Task: estimate the DFT (r2SCAN) result for Ba2RuPbS6 (P4/mmm).
Answer: cell parameter a 5.013 Å, lattice parameter c 10.05 Å, crystal density 5.096 g/cm³, average nearest-neighbour interatomic distance 2.632 Å, minimum distance from Ru to its nearest neighbors 2.297 Å and longest Ru bond length in the first coordination shell 2.507 Å

Task: estimate the DFT (r2SCAN) result for C2Co5Ga (Immm, orthorhombic) (biaxial ε∥ = +0.5%, (001) plane) (remark: doubtful: it relaxed to a cell whose proportions differ from the given one's by over 8%).
Answer: calculated Eg 0.00 eV

Q: What does mBEEF give for AgMgSe4Zn2 (Ama2, orthorhombic)?
A: The calculated Eg is 0.00 eV.

Task: estimate the MACE-MPA-0 (machine-learned potential) result for Al4CuNi2 (R-3m, rhombohedral).
Answer: B0 134 GPa